First-principles data

Q: What does DFT (PBEsol) give for the (103) surface of PrCr2Si2C [P4/mmm]?
A: The vacuum work function is 3.60 eV.

Q: What does HSE06 hybrid DFT give for CsScSe₂ [R-3m]?
A: The theoretical E_g is 2.16 eV.

Q: What does r2SCAN+U give for manganese dioxide [Pbcn]?
A: The bulk modulus is 229 GPa.
As measured, MnO2 (phase not stated) has a bulk modulus of 340 GPa (polycrystal, adiabatic, Birch-Murnaghan fit, initial density 4.31 g/cm3, shock-wave Hugoniot).

Task: estimate the Boltzmann equation in the hybrid HSE06 result for BeGeAs2 [I-42d] (temperature: 300).
Answer: HSE06 lattice thermal conductivity κ_lat at 300 K, averaged over x, y and z 49.5 W m-1 K-1, smallest principal value of the HSE06 BTE lattice thermal conductivity tensor at 300 K 48.48 W m-1 K-1, κ_ph anisotropy ratio (max/min, 300 K, HSE06-BTE) 1.03, average fractional linewidth Γ/ω at T = 300 K from the HSE06 phonon BTE 0.23 % and off-diagonal fraction κ_OD/κ_L at 300 K from phonon Boltzmann transport at the HSE06 level 0.29 %

Task: estimate the r2SCAN meta-GGA result for CrNbO₆Ti [P-42₁m].
Answer: shear modulus 110 GPa and elastic modulus 282 GPa

Q: What does PBEsol, with HSE06's band energies give for 2H-WSe2 [P63/mmc]?
A: The density-of-states-mass-weighted electron mobility is 420 cm2/V·s and the c-axis electron mobility (tetragonal, trigonal or hexagonal) is 210 cm2/V·s.

Q: What does r2SCANh give for PtZn2Si [I41/amd]?
A: The atomic volume is 25.2 Å³/atom.

Q: What does r2SCAN+U give for kusachiite (copper bismuth oxide)?
A: The theoretical E_g^dir is 1.93 eV and the theoretical E_g (with SOC) is 1.77 eV.
Experimentally, Bi2CuO4 (P4/ncc) has a band gap of 1.8 eV (p-type).

Task: estimate the DD-r2SCANH with spin-orbit coupling result for GaNbO₈Zr₂ [I-42m].
Answer: theoretical E_g 4.88 eV

Q: What does r2SCAN meta-GGA give for a (100)-oriented surface of kyawthuite (bismuth antimonate) [C2/c] (different surface termination) (remark: may be polar)?
A: The E_surf is 1.69 J/m^2.

Q: What does DFT (PBEsol) give for B₂Se₄Zn [I-4]?
A: The shear modulus is 43 GPa and the elastic modulus is 107 GPa.

Q: What does r2SCAN meta-GGA give for the (010) surface of MgAl2SiAs4 [Pmn21]?
A: The ionisation energy is 5.63 eV.